Task: estimate the PBEsol result for SrCaIn₂Al₂Te₅Se₃ (space group P1).
Answer: mixing enthalpy with respect to P422 SrCaIn₂Al₂Te₈ and P422 SrCaIn₂Al₂Se₈ 15.01 meV/atom

Q: What does HSE06 give for MgRu₂Ge₂ (space group I4/mmm)?
A: The electronic density of states near the Fermi level (within about 0.4 eV) is 0.191 states/eV per atom.

Q: What does PBEsol give for the (001) surface of scheelite-type KTcO4 (space group I41/a) (12.6 Å film)?
A: The surface energy per unit area is 0.15 J m-2.

Task: estimate the PBEsol result for Fe₅Co₂Ni₅ (space group C2/m).
Answer: electronic density of states near the Fermi level (within about 0.4 eV) 0.980 states/eV per atom, DOS spin polarization near EF -43.53 % and maximum atom-resolved spin moment 2.664 μB

Task: estimate the r²SCAN result for YRu₆As₄ (space group P-6m2) (remark: doubtful: the average over energy may be far from the value at the Fermi level itself, and can even change the other way).
Answer: electronic density of states near the Fermi level (within about 0.4 eV) 0.504 states/eV per atom

Q: What does HSE06 give for the point defect Sb_Sn in MgRuIrSn (space group F-43m) (25% Sb)?
A: The electronic density of states near the Fermi level (within about 0.4 eV) is 0.177 states/eV per atom.

Task: estimate the r²SCAN result for dihafnium nitride (001) (space group Pnnm) (6.4 Å film).
Answer: work function φ 3.36 eV

Q: What does r²SCAN give for the point defect F_O in GeCu₂O₄ (space group C2/c) (1 in 16) (remark: doubtful)?
A: The total spin magnetic moment of the cell is 0.025 μB and the maximum atom-resolved spin moment is 0.664 μB.